Q: What does PBEsol give for Ag3InAl6 (P-3m1) (remark: doubtful)?
A: The density of states within about 0.2 eV of the Fermi energy is 0.321 states/eV per atom.

Q: What does WC give for Au (Fm-3m) (+2% uniaxial strain along [110])?
A: The density of states within about 0.2 eV of the Fermi energy is 0.277 states/eV per atom, the Fermi-surface average of vF is 13.75 10⁵ m/s, the directionally averaged bare plasma frequency is 9.027 eV, the ρ0λ averaged over transport directions is 8.429 10⁻¹⁶ Ω m² and the tension-positive uniaxial stress is 2.138 GPa.
When unstrained Au (Fm-3m) is measured, the plasma energy is 8.6 eV (Drude model).